Computed values

* CoW3Mo2Ta6 (Immm, no. 71): r²SCAN+rVV10 density of states within about 0.4 eV of the Fermi level 0.600 states/eV per atom, energy of mixing from Ta6Mo5Co and Ta6W5Co in the Immm structure 7.741 meV/atom